DFT results

compound; symmetry; case; theory; remark; result
tetragonal palladium silicide PdSi2; No. 140; -; r2SCAN; -; DOS near EF (about ±0.2 eV) 0.341 states/eV per atom
GeSi3; R-3; +1% biaxial strain in the (0001) plane, other dimensions held; PBEsol; -; "DOS near EF (about ±0.2 eV) 0.142 states/eV per atom; strain energy 2.303 meV atom⁻¹; average in-plane stress (tensile positive) 1.943 GPa"
rhombohedral zinc tungsten fluoride ZnWF6; No. 148; -; r²SCAN+rVV10; -; DOS near EF (about ±0.2 eV) 1.673 states/eV per atom
cubic intermetallic NbCo2Cu; No. 225; -; LDA; -; "DOS near EF (about ±0.2 eV) 0.362 states/eV per atom; avg. Fermi velocity vF 3.618 10⁵ m/s"
CaScZn4; Pmmm; -1% biaxial strain in the (001) plane; HSE06; -; "DOS near EF (about ±0.2 eV) 0.415 states/eV per atom; strain energy 1.460 meV atom⁻¹; average in-plane stress (tensile positive) -1.281 GPa"
BaMnSb; P4/nmm; -; HSE06; not the ground state; "DOS near EF (about ±0.2 eV) 0.406 states/eV per atom; spin polarization near EF -87.38 %; G_VRH 19.27 GPa; aggregate Young's modulus Y (VRH) 49.04 GPa; elastic stiffness coefficient c11 78.43 GPa; elastic stiffness coefficient c12 13.11 GPa"
tetragonal intermetallic ZrIrIn5; No. 123; -; mBEEF; -; DOS near EF (about ±0.2 eV) 0.412 states/eV per atom
TaAu; Cmme; -; r²SCAN+SOC; -; "DOS near EF (about ±0.2 eV) 0.685 states/eV per atom; avg. Fermi velocity vF 4.878 10⁵ m/s"
rhombohedral intermetallic Au3AgZn4; No. 166; under 10 GPa; r²SCAN+SOC; -; DOS near EF (about ±0.2 eV) 0.224 states/eV per atom
cubic intermetallic MnFeNiGa; No. 216; under 10 GPa; LDA; -; "DOS near EF (about ±0.2 eV) 0.747 states/eV per atom; avg. Fermi velocity vF 1.468 10⁵ m/s; spin polarization near EF 69.39 %; largest on-site spin moment 2.571 μB"
Ca2GdO3; P-3m1; -; PBEsol+U; not the ground state; "DOS near EF (about ±0.2 eV) 0.178 states/eV per atom; spin polarization near EF 7.44 %; largest on-site spin moment 6.929 μB"
monoclinic calcium gallium silicide Ca2Ga3Si; No. 8; -; r²SCAN+D3(BJ); -; DOS near EF (about ±0.2 eV) 0.349 states/eV per atom
orthorhombic In2NAs; No. 26; -; PBEsol; -; DOS near EF (about ±0.2 eV) 0.072 states/eV per atom
tetragonal ordered W0.5Mo0.5Pd2; No. 123; -; LDA; -; DOS near EF (about ±0.2 eV) 0.751 states/eV per atom
tetragonal TmBi2Se4Br; No. 123; -; r2SCAN; -; "DOS near EF (about ±0.2 eV) 0.861 states/eV per atom; spin polarization near EF -76.41 %; largest on-site spin moment 1.618 μB"
tetragonal intermetallic Y2PdAg; No. 123; (110) in-plane biaxial strain of +1%; LDA; -; "DOS near EF (about ±0.2 eV) 0.781 states/eV per atom; strain energy 1.685 meV atom⁻¹; average in-plane stress (tensile positive) 1.292 GPa"